Simulation summary

- CoRh₃Sc₄ [P4/mmm]: r2SCAN incompressibility 135 GPa
- F₆Ge₃O₉Yb₄ [Cmcm]: r2SCAN a-axis hole mass mh,a 38 m_e
- Mg3IrZn2 [P2/m]: r2SCAN ρ × λ (worst axis) 18.7 ×10⁻¹⁶ Ω m²
- (H₃O)Sc(H₅O₂)F₅·2H₂O [Pc]: r2SCAN+rVV10 electron occupation of the 2p subshell per fluorine atom 5.6, occupied F 2p band centre relative to the VBM -1.89 eV
- InPd₉Y₂ [P4/mmm]: r2SCAN reflectivity (450 nm) 56 %, reflectivity (550 nm) 54 %, reflectivity (633 nm) 51 %, reflectivity (650 nm) 51 %
- Cl₆Cs₂RbRh [Fm-3m]: r2SCAN+rVV10 shortest Rh–Cl bond length 2.34 angstrom, shortest Rb–Cl bond length 3.02 angstrom, shortest Cs–Cl bond length 3.80 angstrom
- C7H10O5 [P21]: r2SCAN+rVV10 E_f -0.5 eV/atom
- F₆IrRb [R-3m]: r2SCAN calculated band gap 0.5 eV
- Zr5MnRu4 [P4/mmm]: r2SCAN reflectivity (450 nm) 47 %, reflectivity (550 nm) 51 %, reflectivity (633 nm) 54 %, reflectivity (650 nm) 54 %
- AgPbPuCl6 [P42nm]: r2SCAN+U magnitude of ms(Pu) with SOC 4.57 Bohr magnetons, net spin magnetic moment including spin–orbit interaction 4.85 μB per formula unit
- Mg₂PdRh [P4/mmm]: r2SCAN electron occupation of the 4d subshell per rhodium atom 8.9, Rh 4d-band center vs. EF (occupied states) -1.70 eV, electron occupation of the 4d subshell per palladium atom 9.6, Pd 4d-band center vs. EF (occupied states) -3.01 eV
- ZrNbW [Imma]: r2SCAN electronic DOS at the Fermi energy 1.01 per eV per atom